Task: estimate the LAK on r2SCAN geometries result for an O atom (bonded to 1 In, 1 Ga and 1 Zn; to 1 In, 1 Ga and 2 Zn without the defect; 2.94 Å from the defect) at interstitial H (charge -1; as a hydroxyl; nearest metals Ga at 2.4 Å, Zn at 2.6 Å, In at 2.8 Å, Zn at 3.3 Å and Zn at 3.4 Å) in InGaZnO$_4$ in a low-density amorphous state at 4.75 g/cm³ (remark: such values missed their lab check; a learned potential made the glass; metals trap two of the electrons, and in HSE06 such forms are almost never as stable as charge +1; includes a lasting rearrangement of the glass).
Answer: ¹⁷O quadrupole coupling constant (C_Q) 4.45 MHz